DFT results

Task: estimate the RPBE on r2SCAN geometries result for the point defect Li$_\text{i}$ in W$_{2}$C [P$\bar{3}$1m] (remark: not checked against measurements).
Answer: Li defect formation energy (reference: elemental bulk Li) 2.79 eV

Task: estimate the r2SCAN result for the point defect Ag$_\text{Al}$ in NbAl$_{3}$ [I4/mmm] (most stable of the symmetry-inequivalent sites, chemical-potential limits from the pure elements or the onset of spontaneous vacancies, other compounds neglected) (remark: not checked against measurements).
Answer: heat of solution of bulk silver at the Nb-rich limit 0.56 eV and heat of solution of bulk silver at the Al-rich limit 1.21 eV

Task: estimate the optB86b-vdW on r2SCAN geometries result for the point defect Cd$_\text{V}$ in V$_{2}$N [P$\bar{3}$1m] (remark: not checked against measurements).
Answer: heat of solution of cadmium (references: bulk Cd and bulk V) 4.31 eV

Q: What does optB86b-vdW on r2SCAN geometries give for the point defect Pd$_\text{i}$ in Mo$_{2}$C [Pbcn] (remark: not checked against measurements)?
A: The Pd defect formation energy (reference: elemental bulk Pd) is 5.18 eV.

Task: estimate the PBEsol on r2SCAN geometries result for an extra V atom in amorphous Cu50Zr50 (relaxed from the largest voids, mean over sites) (remark: not checked against measurements; a learned potential made the glass).
Answer: formation energy in the V-rich limit (bulk V reference) 0.91 eV and transition-state solution energy for the easiest hop, relative to bulk vanadium 1.56 eV

Q: What does r2SCAN give for Ir on C's site in WC [P-6m2] (remark: not checked against measurements)?
A: The Ir impurity formation energy, referenced to bulk Ir and diamond is 8.09 eV.

Q: What does DD-PBE0 on r2SCAN geometries give for a single interstitial Ni atom in a-SrTiO$_{3}$ (defect charge +2, E$_{F}$ at mid-gap, mean over cells (lowest-energy site in each)) (remark: not checked against measurements; a learned potential made the glass)?
A: The solution energy relative to a free Ni atom is -4.22 eV.

Task: estimate the r2SCAN result for nitrogen trapped by the ruthenium vacancy in RuO$_{2}$ [P4$_{2}$/mnm] (N-O coordination number 1, one O leaves its site to form the antisite O_Ru, incl. vacancy formation, μ_N from N$_{2}$(g), μ_Ru from the pure element) (remark: not checked against measurements; run without spin, though r2SCAN would give the crystal moments).
Answer: solution energy without ZPE correction 5.00 eV and E$_{sol}$ (with ZPE) 5.06 eV

Q: What does optB86b-vdW on r2SCAN geometries give for the point defect Cd$_\text{i}$ in Ti$_{2}$N [P4$_{2}$/mnm] (remark: not checked against measurements)?
A: The Cd defect formation energy (reference: elemental bulk Cd) is 5.99 eV.

Task: estimate the r2SCAN on r2SCAN+rVV10 geometries result for one triplet O2 molecule in amorphous CaMgSi$_{2}$O$_{6}$ network (lowest-energy site in one cell, centered 2.24 Å from the nearest atom of the pristine glass, shortest O–O contact 2.48 Å) (remark: not checked against measurements; a learned potential made the glass; the search can miss sites where the gas takes an electron or reacts).
Answer: E$_{sol}$ (vs. free gas, < 0 if bound) 0.52 eV

Q: What does RPBE on r2SCAN geometries give for the point defect Mo$_\text{Pd}$ in Pd$_{2}$Si [P$\bar{6}$2m] (most stable of the symmetry-inequivalent sites) (remark: not checked against measurements)?
A: The heat of solution of molybdenum (references: bulk Mo and bulk Pd) is 1.67 eV.

Task: estimate the optB86b-vdW on r2SCAN geometries result for the point defect Os$_\text{C}$ in MoC [P$\bar{6}$m2] (remark: not checked against measurements).
Answer: Os impurity formation energy, referenced to bulk Os and diamond 7.41 eV